DFT results

We ran HSE06 hybrid DFT on BaCo2Si2 (I4/mmm, #139) and found that its elastic constant C33 is 90.04 GPa, its elastic constant C44 is 57.94 GPa, its Poisson's ratio (Hill average) is 0.191, its longitudinal speed of sound in a polycrystal is 5.302 km/s, its transverse speed of sound in a polycrystal is 3.276 km/s and its elastic Debye temperature is 407.6 K.
We ran GGA-PBEsol on Ni2InSn (P63/mmc, #194) and found that its elastic constant C33 is 165.2 GPa, its elastic constant C44 is 52.97 GPa, its Poisson's ratio (Hill average) is 0.316, its longitudinal speed of sound in a polycrystal is 4.667 km/s, its transverse speed of sound in a polycrystal is 2.419 km/s and its elastic Debye temperature is 321.8 K.